DFT results

Q: What does r2SCAN+U shifted to the HSE06 gap give for Na4LiNi5O10 (C2/m)?
A: The refractive index at 589 nm for light polarized at 26° to a is 2.12, the RI at 589 nm (20° from the c axis) is 2.49 and the index of refraction along b at a wavelength of 589 nm is 2.74.

Q: What does r2SCAN shifted to the HSE06 gap give for Li2Ag3OsO6 (C2/m)?
A: The refractive index n for 589 nm light polarised normal to (001) is 2.08, the index of refraction along b at a wavelength of 589 nm is 2.79 and the refractive index n along [100] at λ = 589 nm is 2.85.

Q: What does r2SCAN shifted to the HSE06 gap give for LiHfF5 (C2/c)?
A: The n (E ∥ c, λ = 589 nm) is 1.40, the index of refraction along b at a wavelength of 589 nm is 1.44 and the refractive index n at 589 nm for polarisation normal to (100) is 1.44.

Q: What does r2SCAN+rVV10 shifted to the HSE06 gap give for Cs2Hg3Br8 (C2/m)?
A: The refractive index at 589 nm for light polarized at 25° to a is 1.81, the index of refraction along b at a wavelength of 589 nm is 1.89 and the RI at 589 nm (44° from the c axis) is 2.03.

Task: estimate the r2SCAN+rVV10 shifted to the HSE06 gap result for Sn3O2F2 (Pnma).
Answer: refractive index n along [100] at λ = 589 nm 2.16, index of refraction along b at a wavelength of 589 nm 2.08 and n (E ∥ c, λ = 589 nm) 2.19

Q: What does r2SCAN+rVV10 shifted to the HSE06 gap give for Cs3ScU2Te6 (C2/m)?
A: The index of refraction along b at a wavelength of 589 nm is 2.26, the refractive index n along [100] at λ = 589 nm is 2.27 and the refractive index n for 589 nm light polarised normal to (001) is 2.42.

Q: What does r2SCAN+rVV10 shifted to the HSE06 gap give for Tl2Ag2GeTe4 (Fmm2)?
A: The refractive index n along [100] at λ = 589 nm is 3.61, the index of refraction along b at a wavelength of 589 nm is 3.72 and the n (E ∥ c, λ = 589 nm) is 4.38.

Q: What does r2SCAN+rVV10 shifted to the HSE06 gap give for Rb2UOS3 (Immm)?
A: The refractive index n along [100] at λ = 589 nm is 2.35, the index of refraction along b at a wavelength of 589 nm is 3.31 and the n (E ∥ c, λ = 589 nm) is 2.95.

Task: estimate the r2SCAN shifted to the HSE06 gap result for Th(SO4)(OH)2 (Pnma).
Answer: refractive index n along [100] at λ = 589 nm 1.67, index of refraction along b at a wavelength of 589 nm 1.67 and n (E ∥ c, λ = 589 nm) 1.65

Q: What does r2SCAN shifted to the HSE06 gap give for Ag6MgS4 (P42/nmc)?
A: The refractive index at 589 nm (E ⊥ c) is 2.84 and the n (E ∥ c, λ = 589 nm) is 2.75.

Q: What does r2SCAN shifted to the HSE06 gap give for DyTiO3Cl (C2/m)?
A: The RI at 589 nm (42° from the c axis) is 2.04, the index of refraction along b at a wavelength of 589 nm is 2.05 and the refractive index at 589 nm for light polarized at 25° to a is 2.09.

Q: What does r2SCAN+rVV10 shifted to the HSE06 gap give for Na2InPuBr8 (P2/m)?
A: The refractive index at 589 nm for light polarized at 34° to a is 1.80, the index of refraction along b at a wavelength of 589 nm is 1.86 and the RI at 589 nm (37° from the c axis) is 1.88.

Q: What does r2SCAN+U+rVV10 shifted to the HSE06 gap give for Tl2GaTiBr6 (P-1)?
A: The index of refraction at 21° to the b-axis for a wavelength of 589 nm is 2.31, the RI at 589 nm (48° from the c axis) is 2.38 and the refractive index at 589 nm nearly normal to the bc plane is 2.41.

Q: What does r2SCAN+U+rVV10 shifted to the HSE06 gap give for K3TlMn2Br8 (P-3m1)?
A: The refractive index at 589 nm (E ⊥ c) is 1.78 and the n (E ∥ c, λ = 589 nm) is 1.84.

Task: estimate the r2SCAN shifted to the HSE06 gap result for SrZnO2 (P3121).
Answer: refractive index at 589 nm (E ⊥ c) 1.89 and n (E ∥ c, λ = 589 nm) 1.88

Q: What does r2SCAN+rVV10 shifted to the HSE06 gap give for C21H15FO (C2)?
A: The index of refraction along b at a wavelength of 589 nm is 1.80, the RI at 589 nm (33° from the c axis) is 1.85 and the refractive index at 589 nm for light polarized at 53° to a is 2.26.

Q: What does r2SCAN shifted to the HSE06 gap give for SrPd(PO4)2 (C2/c)?
A: The refractive index at 589 nm for light polarized at 29° to a is 2.02, the RI at 589 nm (55° from the c axis) is 2.18 and the index of refraction along b at a wavelength of 589 nm is 2.19.

Task: estimate the r2SCAN+rVV10 shifted to the HSE06 gap result for C11H12N2S (P-1).
Answer: index of refraction at 13° to the b-axis for a wavelength of 589 nm 1.63, refractive index at 589 nm for light polarized at 17° to a 1.89 and RI at 589 nm (32° from the c axis) 2.11

Q: What does r2SCAN+rVV10 shifted to the HSE06 gap give for C8H7CoN3O2S2 (P-1)?
A: The refractive index at 589 nm for light polarized at 33° to a is 1.68, the RI at 589 nm (9° from the c axis) is 1.76 and the index of refraction at 42° to the b-axis for a wavelength of 589 nm is 2.05.

Task: estimate the r2SCAN+rVV10 shifted to the HSE06 gap result for KAg3Cl4 (I-42m).
Answer: refractive index at 589 nm (E ⊥ c) 2.03 and n (E ∥ c, λ = 589 nm) 1.87

Task: estimate the r2SCAN shifted to the HSE06 gap result for K2(N3)Cl (P4/mbm).
Answer: refractive index at 589 nm (E ⊥ c) 1.80 and n (E ∥ c, λ = 589 nm) 1.53

Q: What does r2SCAN shifted to the HSE06 gap give for Ba2La2MgTi3O12 (P-3)?
A: The refractive index at 589 nm (E ⊥ c) is 2.30 and the n (E ∥ c, λ = 589 nm) is 2.28.

Task: estimate the r2SCAN+rVV10 shifted to the HSE06 gap result for Tl2Ge2S5 (C2/c).
Answer: refractive index at 589 nm for light polarized at 10° to a 2.66, index of refraction along b at a wavelength of 589 nm 2.66 and RI at 589 nm (28° from the c axis) 2.69

Task: estimate the r2SCAN+U shifted to the HSE06 gap result for ZnNiTiO(PO4)2 (Pnma).
Answer: refractive index n along [100] at λ = 589 nm 1.86, index of refraction along b at a wavelength of 589 nm 1.82 and n (E ∥ c, λ = 589 nm) 1.84